First-principles data

compound; symmetry; system; functional; remark; result
Nb4NiSi(2 2 1) surface; P4/mcc; treated as non-magnetic; r2SCAN; -; work function φ 4.10 eV
Zr5CuIn3; P-62m; -; r2SCAN, with independent particles; -; "k (film, λ = 365 nm) 2.24; index of refraction of the film at 365 nm 2.54"
Sr3Ga2As4; C2/c; -; r2SCAN; -; "shear modulus G 28 GPa; elastic modulus 70 GPa"
Sc9Al3O2; P-3m1; -; Meep, on r2SCAN; -; "extinction ratio of the wire grid at 365 nm 19.1 dB; TM transmittance of the wire-grid polarizer at 365 nm 63 %"
ordered In0.75Ga0.25P; P-43m; -; HSE06; -; "HSE06 lattice thermal conductivity in the a direction at 300 K from the phonon BTE 54.57 W/(m·K); lattice thermal conductivity κb at 300 K from HSE06 BTE calculations 54.57 W/(m·K); HSE06 κph(300 K) along the crystallographic c axis from the Peierls–Boltzmann equation 54.57 W/(m·K); Λ50 at 300 K (phonon BTE, HSE06) 618.8 nm; average isotopically pure lattice thermal conductivity at 300 K (BTE, HSE06) 55.47 W/(m·K); four-phonon scattering fraction for heat-carrying phonons at 300 K (BTE, HSE06) 25.0 %"
MoOs3; P6_3/mmc; wavelength: 633, thickness: 10; r2SCAN; -; "b* component in CIE L*a*b* color space -5; CIELAB chroma C*ab 6; flat-surface absorptance averaged over the solar spectrum 36 %; visible light transmittance of a film 10 nm thick 19 %; width of the spectral range with hyperbolic behavior 0.00 eV; polarization contrast in reflectance at 633 nm 9 points"
BiSb3Te3; R-3m; -; r2SCAN+rVV10; -; magnetic moment per atom 0.00 μB/atom
orthorhombic nickel(II) arsenate; -; -; Boltzmann equation in r2SCAN+U; without scattering by spins; "ratio of maximum to minimum directional lattice thermal conductivity at 300 K from the Boltzmann transport equation with r2SCAN+U 1.28; smallest principal value of the lattice thermal conductivity tensor at 300 K from the Boltzmann transport equation with r²SCAN+U 13.02 W/(m·K); r2SCAN+U BTE lattice thermal conductivity κ_lat at 300 K, averaged over x, y and z 14.84 W/(m·K)"
BaBi2O6(0001) surface; P-31m; -; r2SCAN; perhaps lowered by a distortion; γ_surf 1.48 J/m²
L12 Pd3Sn; Pm-3m; -; r2SCAN, from the Fermi surface; -; direction-averaged plasma frequency 2.21 eV
BiPd2Te3; P3m1; -; r2SCAN+rVV10; -; B0 63 GPa
Sc3S4; I4/mmm; -; r2SCAN; -; "ρ 3.17 g/cc; ΔE vs. competing phases 49 meV/atom; energy of cohesion 5.57 eV/atom; D(EF) 0.26 per eV per atom"
Y4Pd3Ga16; P4/mmm; -; PBEsol; -; "shear modulus G 46 GPa; elastic modulus 118 GPa"
HfIrSn(30-32) surface; P-62m; -; r2SCAN; -; γ_surf 1.48 J/m²
Co5Os3; Cmmm; -; r2SCAN; -; "shear modulus G 136 GPa; elastic modulus 348 GPa"
Sr4In2N; I4_1/amd; -; r2SCAN; -; "degree of current spin polarization (negative when minority-spin dominated) 0.00 %; lowest plasma frequency ωp along any direction 1.07 eV; largest principal value of the plasma frequency tensor 2.40 eV; ρλ 40.9 10⁻¹⁶ Ω m²; (ρλ)_min (best transport axis) 29.7 10⁻¹⁶ Ω m²; resistivity–mean free path product along the least favorable axis 169.3 10⁻¹⁶ Ω m²"